* UPb2K2Se6 (space group C2/m): HSE calculated band gap Eg 1.71 eV
* calcium chromate(V) (space group C2): r²SCAN+U volume 12.5 Å3/atom
* C13H12Br2N2OZn (space group P-1): r²SCAN + SOC SOC-induced valence-band spin splitting 0.00 meV, valence-band spin-splitting strength αv 0.00 eV Å, conduction band spin-splitting energy 0.00 meV, CB spin-splitting coefficient α 0.00 eV Å
* LiHI (space group C2/m): r²SCAN+rVV10 shifted to the HSE06 gap lowest photon energy with direct absorption coefficient α_dir ≥ 1 μm⁻¹ 6.17 eV, calculated energy difference ΔE (absorption onset minus band gap) 0.42 eV, lowest photon energy with direct absorption coefficient α_dir ≥ 10 μm⁻¹ 6.31 eV, optical absorption coefficient for vertical transitions at a wavelength of 589 nm 0.00 per μm, ideal solar cell efficiency for a 0.5 μm thick absorber with direct absorption only 0.0 %
* potassium tetrachlorochromate(II) (space group P4/mmm): r²SCAN+U+rVV10 density-of-states mass of conduction electrons 6.8 mₑ, Nc at room temperature 4.4e+20 per cm³, energy difference from the first conduction band to the next with the same spin 0.64 eV, density of states effective mass of holes 27 mₑ, hole effective density of states (Nv) at room temperature 3.5e+21 per cm³, energy separation to the next valence band of the same spin 0.00 eV
* HfPu2Rb2S6 (space group C2/m): r²SCAN+rVV10 S 3p orbital occupancy per atom 4.7, occupied S 3p band centre relative to the VBM -2.91 eV
* Bi2Pt2Ba (space group I4/mmm): r²SCAN+rVV10 CIELAB lightness 75, colour parameter a* 4, yellowness (b*) 9, C* 10
* IrNi2Te6 (space group P-31m): r²SCAN+rVV10 minimum Ni–Te interatomic distance 2.58 Å, minimum Ir–Te interatomic distance 2.64 Å
* RuFeSi2 (space group Pmma): r²SCAN PDOS(EF) of iron 3d orbitals per eV per atom of Fe 0.22, PDOS(EF) of ruthenium 4d orbitals per eV per atom of Ru 0.069, PDOS(EF) of silicon 3p orbitals per eV per atom of Si 0.030
* Sr2CuZnGa2 (space group Ibam): r²SCAN formation energy from the elements -0.35 eV atom⁻¹
* AuSrF6 (space group P-1): r²SCAN shifted to the HSE06 gap long-wavelength refractive index 1.86, electronic part of the relative permittivity (εel) 3.46, index of refraction at 589 nm 2.02, long-wavelength refractive-index anisotropy 0.295, 589 nm birefringence 0.583, lowest photon energy with direct absorption coefficient α_dir ≥ 1 μm⁻¹ 2.61 eV
* Pt3Co3V2 (space group Pmmm): r²SCAN formation energy from the elements -0.34 eV atom⁻¹
* Pd3La2Si2 (space group C2/m): r²SCAN 11 component of the elastic stiffness tensor in Voigt notation 145 GPa, 12 component of the elastic stiffness tensor in Voigt notation 83.9 GPa, 13 component of the elastic stiffness tensor in Voigt notation 45.3 GPa, 22 component of the elastic stiffness tensor in Voigt notation 148 GPa, 23 component of the elastic stiffness tensor in Voigt notation 66.4 GPa, 33 component of the elastic stiffness tensor in Voigt notation 190 GPa
* Pd8Si (space group I4/mmm): r²SCAN DOS at EF 1.11 per eV per atom
* Y2OI3 (space group C2/m): r²SCAN+rVV10 density-of-states mass of conduction electrons 1.1 mₑ, Nc at room temperature 2.9e+19 per cm³, CB1–CB2 separation 1.10 eV, hole effective mass 6.2 mₑ, density of states effective mass of holes 7.5 mₑ, hole effective density of states (Nv) at room temperature 5.2e+20 per cm³
* InNi2Mg8 (space group C2/m): r²SCAN Ni-site Vzz -0.76 ×10²¹ V/m², η of the EFG at Ni 0.75, Ni quadrupolar coupling magnitude 2.98 MHz, highest-frequency Ni NQR line 1.62 MHz, In-site Vzz -7.27 ×10²¹ V/m², η of the EFG at In 0.89
* CuIr3Y2Si4 (space group P-4m2): r²SCAN PDOS(EF) of yttrium 4d orbitals per eV per atom of Y 0.61, PDOS(EF) of iridium 5d orbitals per eV per atom of Ir 0.42, PDOS(EF) of copper 3d orbitals per eV per atom of Cu 0.13, PDOS(EF) of silicon 3p orbitals per eV per atom of Si 0.32
* CrAlLa3Se7 (space group P1): r²SCAN+rVV10 formation energy from the elements -1.83 eV atom⁻¹
* Rb2TaSeCl5 (space group I4mm): HSE calculated minimum direct band gap 2.83 eV, calculated band gap including spin-orbit coupling 2.72 eV, calculated minimum direct band gap with spin-orbit coupling 2.72 eV
* Gd2H2I3Br (space group P3m1): r²SCAN+rVV10 shifted to the HSE06 gap refractive index at 589 nm (E ⊥ c) 2.27, nc(589 nm) 2.23
* C5H7N3O4 (space group P-1): HSE calculated minimum direct band gap 4.47 eV, calculated band gap including spin-orbit coupling 4.45 eV
* In7Sn (space group Fm-3m): r²SCAN (remark: elastically unstable) density 7.28 g cm⁻³
* NpLiK2S4 (space group P2/m), 237Np Mössbauer parameters: r²SCAN isomer shift (IS) at the Np site relative to NpAl2 -18 mm/s
* HgCu2SrBa2O6 (space group P4/mmm): HSE maximum absolute site-projected moment within Cu spheres 0.65 Bohr magnetons